Computed values

Ga1 In2 Ni2(112̄0) (#164), non-spin-polarized | PBEsol | surface formation energy: 1.24 J m⁻²
Li6 Mg1 Te4 (#137) | r²SCAN+rVV10 | me*: 0.38 m_e
N2 Nb1 Ti1 (#12) | r2SCAN | compression modulus: 305 GPa
Ba3 Cu1 F48 P8(102) (#38) | r²SCAN+rVV10 | surface formation energy: 0.14 J m⁻²